DFT results

## ordered In0.75Ga0.25P (P-43m, #215)
PET-OMAD-S (machine-learned potential) results
lowest zone-centre optic mode frequency (negative when imaginary): 64.07 cm⁻¹

## LiCd2 (P6/mmm, #191)
PBE+D3(BJ) results
average volume per atom: 20.1 Å^3/atom

## zinc metastannate (Pnma, #62)
DFT (PBEsol) results
average volume per atom: 11.1 Å^3/atom

## Sr2CaF6 (Immm, #71), +3.6% (001) biaxial strain
r²SCAN0 results
calculated direct band gap: 10.12 eV